compound	space group	case	theory	remark	E_surf [J/m^2]
AlNbO3	Cm	(001) surface	DFT (r2SCAN)	may be polar	1.32